| crystal | space group | method | result |
|---|---|---|---|
| Rh₂SmSi₂ | I4/mmm, tetragonal | r²SCAN | unscreened plasma energy of the conduction electrons 4.30 eV; lowest principal unscreened plasma frequency 3.69 eV; position of the lowest plasmon resonance 2.69 eV; width of the transparency window above the plasmon 0.00 eV; Q_LSP (−ε′/ε″) at 633 nm 0.15; fraction of incident sunlight absorbed by an opaque specimen 43 % |
| Ca7Sb3N2 | I4/mmm | r²SCAN+rVV10 | EFG V_zz (N) 0.92 ×10²¹ V/m²; N-site field-gradient asymmetry parameter 0.00; N quadrupolar coupling constant C_Q (absolute value) 0.455 MHz; highest N NQR frequency 0.341 MHz |